Computed values

With DD-RSH-CAM, we obtain for Be_i in MgBeSe2 [I-42d] a (2+/0) charge transition level above the VBM of 2.99 eV and a (2+/0) charge transition level below the CBM of 1.29 eV.

Calculations on V_O in Al4SiO8 [C2/m] (4i site at (0.36, 0, 0.54)) with HSE06 hybrid DFT (remark: further charges may be stable) yield a (2+/0) charge transition level above the VBM of 3.54 eV and a (2+/0) charge transition level below the CBM of 3.09 eV.